First-principles data

compound & space group & case & theory & solution enthalpy ΔH_sol of platinum [eV] & solution energy of Pt at the solubility limit [eV] & Pt impurity relaxation volume Ω_rel [Å^3] \\
\hline
tetragonal Ga2Co & P4/mmm, no. 123 & dilute Pt solute & DFT (r2SCAN) & -0.69 & 0.73 & 2.5 \\